Ba2HfO4 (space group Pbam) by GW (G₀W₀@r2SCAN) -> theoretical smallest valence-to-conduction band separation at the same k-point 4.98 eV, Z factor at the valence band edge 0.77, CBM quasiparticle weight Z 0.84, theoretical fundamental gap including spin–orbit effects 4.91 eV, theoretical E_g^dir (with SOC) 4.98 eV
monoclinic InSbSe (space group #8) by r2SCAN+rVV10 -> CBM effective mass 0.20 m_0
monoclinic Mn5Li5O12 (space group #12) by r2SCAN+U -> E above hull 75 meV/atom, theoretical density 3.81 g/cm³
monoclinic Sr6PN2I3 (space group #12) by r2SCAN+rVV10 -> average QTAIM charge of Sr 1.42 e, average QTAIM charge of P -2.01 e, average QTAIM charge of N -2.02 e, average QTAIM charge of I -0.83 e
triclinic Cu4Pd7Mg (space group #2) by r2SCAN -> per-atom electron population of the occupied Pd(4d) states 9.5, palladium 4d band centre (filled states only, Fermi level at zero) -2.59 eV, per-atom electron population of the occupied Cu(3d) states 9.8, copper 3d band centre (filled states only, Fermi level at zero) -2.16 eV
cubic Ga16Co7Hf6 (space group #225) by r2SCAN -> Hf 5d PDOS at E_F (states/eV/Hf atom) 0.81, Co 3d PDOS at E_F (states/eV/Co atom) 1.21, Ga 4s PDOS at E_F (states/eV/Ga atom) 0.032, Ga 4p PDOS at E_F (states/eV/Ga atom) 0.19
monoclinic Ag5Sb (space group #12) by r2SCAN -> R(450 nm) 68 %, R(550 nm) 65 %, R(633 nm) 67 %, R(650 nm) 68 %
rhombohedral PdIrNi2 (space group #166) by r2SCAN -> Ni-site V_zz -1.51 ×10²¹ V/m², (V_xx − V_yy)/V_zz at the Ni site 0.00, size of the Ni NMR quadrupolar coupling C_Q 5.91 MHz, highest ν_NQR(Ni) 2.96 MHz, Pd-site V_zz 4.57 ×10²¹ V/m², (V_xx − V_yy)/V_zz at the Pd site 0.00
rhombohedral NiCo (space group #166) by r2SCAN -> R(450 nm) 63 %, R(550 nm) 62 %, R(633 nm) 66 %, R(650 nm) 67 %
orthorhombic BeVH (space group #63) by r2SCAN -> per-atom electron population of the occupied V(3d) states 4.0, vanadium 3d band centre (filled states only, Fermi level at zero) -2.20 eV, per-atom electron population of the occupied H(1s) states 1.0, hydrogen 1s band centre (filled states only, Fermi level at zero) -7.35 eV
orthorhombic CuSrBaTe3 (space group #63) by r2SCAN+rVV10 -> per-atom electron population of the occupied Ba(5p) states 6.0, barium 5p band centre (filled states only, Fermi level at zero) -13.06 eV, per-atom electron population of the occupied Cu(3d) states 9.8, copper 3d band centre (filled states only, Fermi level at zero) -2.26 eV, per-atom electron population of the occupied Te(5s) states 1.8, tellurium 5s band centre (filled states only, Fermi level at zero) -10.28 eV
hexagonal InLu2 (space group #194) by r2SCAN -> ε_2^inter(0.5 eV) 23, ε_2^inter(0.75 eV) 15, ε_2^inter(1 eV) 23, ε_2^inter(1.25 eV) 31, ε_2^inter(1.5 eV) 36, ε_2^inter(2 eV) 15
Y3Rh4Sn (space group R-3m) by r2SCAN -> μ_0M_s 0.037 T, spin polarization at the Fermi level 9 %
WRu3 (space group Pm-3m) by r2SCAN -> density of states at the Fermi level 0.86 per eV per atom
Y6BiP3S2 (space group C2/m) by r2SCAN -> Bi-site V_zz 3.50 ×10²¹ V/m², (V_xx − V_yy)/V_zz at the Bi site 0.86, size of the Bi NMR quadrupolar coupling C_Q 35.7 MHz, highest ν_NQR(Bi) 5.58 MHz, S-site V_zz -0.75 ×10²¹ V/m², (V_xx − V_yy)/V_zz at the S site 0.17
TlSrYCl6 (space group P-31c) by r2SCAN+rVV10 shifted to the HSE06 gap -> absorption threshold for vertical transitions at α = 1 μm⁻¹ 5.54 eV, theoretical offset of the absorption onset above the band gap 0.22 eV, absorption threshold for vertical transitions at α = 10 μm⁻¹ 5.73 eV, α_direct at λ = 589 nm 0.00 per μm, η_max of an ideal 0.5 μm thick solar cell (direct transitions only) 0.0 %
rhombohedral Co2Fr3Br8 (space group #166) by r2SCAN+U+rVV10 -> per-atom electron population of the occupied Co(3d) states 7.3, cobalt 3d band centre (filled states only, Fermi level at zero) -3.11 eV, per-atom electron population of the occupied Br(4p) states 5.6, bromine 4p band centre (filled states only, Fermi level at zero) -1.34 eV
hexagonal Au2Th (space group #191) by r2SCAN -> Th-site V_zz 32.6 ×10²¹ V/m², (V_xx − V_yy)/V_zz at the Th site 0.00, size of the Th NMR quadrupolar coupling C_Q 2455 MHz, highest ν_NQR(Th) 736 MHz
trigonal Sn2Cu2Ca3P4 (space group #164) by r2SCAN+rVV10 -> absorption cross section per particle volume (C_abs/V) for a small sphere immersed in water, 400 to 700 nm 6.0 μm²/μm³, absorption cross section per particle volume (C_abs/V) for a small sphere immersed in water, 700 to 1350 nm 0.45 μm²/μm³
orthorhombic MgYRbTe3 (space group #63) by r2SCAN+rVV10 -> E_f -1.44 eV per atom
Rb3Bi2ScSe6 (space group C2/m) by r2SCAN shifted to the HSE06 gap with spin–orbit coupling -> theoretical offset of the absorption onset above the band gap 0.26 eV, absorption threshold for vertical transitions at α = 10 μm⁻¹ 2.07 eV, α_direct at λ = 589 nm 15 per μm, η_max of an ideal 0.5 μm thick solar cell (direct transitions only) 21.4 %
Al6(BO3)5F3 (space group P63/m) by r2SCAN -> per-atom electron population of the occupied F(2p) states 5.7, normalized first moment of the occupied F 2p projected density of states about the VBM -3.53 eV
antiperovskite InLa3O by r2SCAN+rVV10 -> ħω_p (intraband, unscreened) 3.82 eV, lowest bulk plasmon energy 8.34 eV, plasmonic quality factor −ε_1/ε_2 at 633 nm 0.44, total solar absorptance of an opaque surface 41 %, T_vis of a 10 nm film 28 %, average interband ε₂ between 800 and 2500 nm 27
tetragonal BaNb2O6 (barium metaniobate) (space group #83) by r2SCAN -> E_f -3.09 eV per atom